Simulation summary

* indium gallium nitride In5GaN6 (Pmm2): r²SCAN+D3(BJ)-ATM calculated occupied-unoccupied gap 0.000 eV
* ordered In0.5Ga0.5S (P63mc), Pb replacing Ga, 25% Pb: PBE+D3(BJ) calculated occupied-unoccupied gap 0.000 eV
* InAs (P3m1), neutral H interstitial, 36-atom cell: DFT (PBE) calculated occupied-unoccupied gap 0.000 eV
* ordered Si0.5Ge0.5 (Cm), neutral interstitial Li, under -2% of biaxial strain in the (11-20) plane ({110} on the underlying cubic axes), 32-atom cell: r2SCAN meta-GGA calculated occupied-unoccupied gap 0.000 eV
* Pb6SSe5 (P2/m), In replacing Pb (site 2 of 4), 16.7% In: DFT (PBE) calculated occupied-unoccupied gap 0.000 eV
* PdSeS (P21/c), neutral Pd vacancy (site 2 of 2), 24-atom cell: DFT-LDA calculated occupied-unoccupied gap 0.000 eV
* ordered HgS0.8Te0.2 (I-4m2), As replacing S (site 2 of 2), 25% As: DFT (PBEsol) calculated occupied-unoccupied gap 0.000 eV
* magnesium monoxide (MgO), neutral interstitial H, 54-atom cell: mBJ calculated occupied-unoccupied gap 3.372 eV
* ordered Ge0.5Si2.5N4 (Pm), Sb replacing Si (site 5 of 5), 10% Sb: GFN1-xTB (tight binding) calculated occupied-unoccupied gap 0.000 eV
* ordered In0.5Ga0.5N (P3m1), neutral vacant Ga site (site 1 of 3), 36-atom cell: DFT-LDA (remark: doubtful: the moment doesn't fit the electron count, so bands are partly filled on this k-mesh) calculated occupied-unoccupied gap 0.000 eV
* Pb2Sn4S3Se3 (Pm), neutral Sn-on-Pb antisite (next to 4 S and 2 Se), 24-atom cell: r2SCAN meta-GGA (remark: doubtful: the k-points may have missed a band edge, or a crossing of bands) calculated occupied-unoccupied gap 0.160 eV
* Ga4Al3N4P3 (Cm), C replacing N (site 4 of 4), 25% C: DFT (PBE) calculated occupied-unoccupied gap 0.000 eV
* Y2Sc2InN5 (I4/mmm): DFT-LDA calculated occupied-unoccupied gap 0.173 eV
* GaAl2B2N5 (R3m), C substituting for N (site 3 of 5), 6.67% C: DFT (PBE) calculated occupied-unoccupied gap 0.000 eV
* Mg2ZnPAs (P3m1), neutral Zn antisite on the P site, 30-atom cell: HSE06 hybrid DFT (remark: doubtful: the moment doesn't fit the electron count, so bands are partly filled on this k-mesh) calculated occupied-unoccupied gap 0.000 eV, total magnetic moment per cell 1.499 μB, largest local magnetic moment (spin contribution) 0.113 μB
* Cu2CdSnTe2S2 (Fmm2): DFT (PBEsol) calculated occupied-unoccupied gap 0.000 eV
* YInO3 (R32), N substituting for O (site 1 of 2), 1 in 18: HSE06@PBE calculated occupied-unoccupied gap 1.995 eV, total magnetic moment per cell 1 μB, largest local magnetic moment (spin contribution) 0.270 μB
* In4Al2As5Sb (P1): r2SCAN meta-GGA calculated occupied-unoccupied gap 0.164 eV
* 2H-copper(I) gallium oxide, F replacing O, 25% F: PBE0 calculated occupied-unoccupied gap 0.000 eV
* SnPb2Si3Ge6 (P31m), neutral vacant Pb site, 36-atom cell: DFT (PBEsol) calculated occupied-unoccupied gap 0.000 eV
* Ti2Sn2S7Se (P3m1), neutral Sn antisite on the Ti site (next to 6 S), 36-atom cell: PBE+D3(BJ) calculated occupied-unoccupied gap 0.000 eV
* niobium diarsenide (NbAs2) (C2/m), neutral As antisite on the Nb site, 36-atom cell: DFT (PBEsol) calculated occupied-unoccupied gap 0.000 eV
* zinc metasilicate (ZnSiO3) (C2/m), N replacing O (next to 2 Si and 1 Zn), 1 in 18: B3LYP+D3(BJ)-ATM calculated occupied-unoccupied gap 3.398 eV, total magnetic moment per cell 1 μB, largest local magnetic moment (spin contribution) 0.625 μB
* HfSiC2 (P3m1), P replacing C (site 3 of 6), 16.7% P: DFT (PBEsol) calculated occupied-unoccupied gap 0.000 eV